Calculated properties

At the r2SCAN level, Ta transport along the (11-21)/[1-100] symmetric tilt grain boundary in hexagonal close-packed Ru (remark: this method missed its lab check) shows a substitutional Ta energy relative to the most stable Ta site there of 0.00 eV and a relative stability of the Ta_Ru–V_Ru pair (energy above the most stable Ta state there) of 1.66 eV.
At the PBEsol level, Ta migration along a Σ3 [1-10](111) symmetric tilt boundary of bcc-Mo (remark: the same calculation in r2SCAN missed its lab check) shows a substitutional Ta energy relative to the most stable Ta site there of 0.00 eV, a relative stability of the Ta_Mo–V_Mo pair (energy above the most stable Ta state there) of 0.88 eV and an energy of the Ta interstitial/interstitialcy relative to the lowest-energy Ta configuration there of 0.97 eV.